DFT results

When Pt incorporated on the Si sublattice in beta-SiC (3C polytype, charge -1, spin 3/2, about Td symmetry, nucleus: C with 4 Si at 1.87 to 1.90 Å, 4.77 Å from the atom with the most spin, mean of 12 alike) is calculated with r²SCAN on HSE06 geometries (remark: in a test radical the isotropic part was over 25% off the all-electron value), the isotropic HFCC for ¹³C is 8.27 MHz and the ¹³C anisotropic hyperfine parameter b (A∥ = a + 2b) is 0.91 MHz.
We ran HSE06 on r²SCAN geometries on the recoil ejection of HfBr from the surface of hydroxylated monoclinic HfO$_{2}$(-111) (2.3 terminal and 2.3 bridging OH per nm²) with OH replaced by Br at 3.1 per nm² (Hf at z$_{top}$ − 2.05 Å (z$_{top}$ = highest atom), HfBr kicked as one unit along the outward normal with its shared ligands, bonded to the surface via 5 Hf-O, 1 Hf-Br and 1 Br-Hf, A = 1.31 nm², T = 0 K) (remark: not checked against measurements) and found that its rigid separation energy of neutral HfBr from the surface (no atoms relaxed) is 21.10 eV.
We ran PBEsol ΔSCF on r²SCAN+rVV10 geometries on a C atom (bonded to 3 H and C) of intact adsorbed EtSH on AlN (0001) face with adsorbed fluorine (F/top-layer Al atomic ratio = 0.75) (at a coverage of 1.00/nm²) (remark: its lab check passed, but had no case like this; the slab has an unscreened polarization field; the slab's own field lowers the top's lines by roughly 0.55 eV against the substrate's; a bond of the surface opens) and found that its C 1s binding energy (referenced to the vacuum level of the adsorbate-free surface, calibrated to one measured line) is 291.37 eV.
When an O atom (bonded to 3 Ga; 3.13 Å from the defect) at an O vacancy holding one H (charge -1; as H on metal; the missing O was bonded to 3 Ga; nearest metals Ga at 1.8 Å, Ga at 1.8 Å, Ga at 2.6 Å, Ga at 3.4 Å and Ga at 3.5 Å) in amorphous In-Ga-O with In:Ga = 1:5 is calculated with HSE06 on r²SCAN geometries (remark: such values missed their lab check; a learned potential made the glass; metals trap two of the electrons, and in HSE06 such forms are almost never as stable as charge +1; includes a lasting rearrangement of the glass), the C_Q (e²qQ/h) of ¹⁷O is 6.48 MHz.
When the band of the symmetric Si-C stretch of CH3 bonded to Si (mixed with the symmetric Si-N stretch of NH bonded to two Si; 2 modes per cell) at the reacting site after the step N-H* + SiMe3(NMe2) → N-SiMe2(NMe2)* + CH4 on β-Si3N4(0001) with 6.0 NH2 and 6.0 NH per nm² (1.5 nm² cell) is calculated with DFT-PBEsol (remark: such values missed their lab check in r2SCAN+rVV10; the product may have lower forms), the harmonic vibrational frequency (intensity-weighted average) is 674 cm-1.
We ran DFT-PBEsol on interstitial In in cubic Y2O3 in Ia-3 (in the lowest form on its migration path) (remark: not checked against measurements) and found that its relaxation volume of the defect with charge +3, electron chemical potential at the VBM is 11.9 Å^3 and its ΔV$_{rel}$ (q = +3, E$_{F}$ = E$_{C}$) is 24.1 Å^3.
When Mn incorporated on the B sublattice in BN in No. 216 (charge 0, spin 2, about D2d symmetry, nucleus: N with 4 B at 1.56 to 1.58 Å, 3.01 Å from the atom with the most spin, mean of 12 alike) is calculated with PBEsol on HSE06 geometries (remark: the ground state is unsure), the ¹⁴N isotropic hyperfine coupling constant is 0.32 MHz, the ¹⁴N anisotropic hyperfine constant b (A∥ = a + 2b) is 0.20 MHz, the C$_{Q}$(¹⁴N) is 0.27 MHz and the N↑ − N↓ in the atom's Voronoi cell is 0.005 electrons.
When the second transition state in the aqueous cleavage of the Si-O bond of Si(OH)3-OGe(OH)3 (a cluster model of SiGe's oxide) by H2F3⁻ (3 further explicit waters, etchant at 1 mol/L, associative path; at this point: H transfer) is calculated with B3LYP-D4/C-PCM, the Si-O bond distance (bond to the leaving group) is 1.837 Å and the imaginary frequency magnitude is 594 cm-1.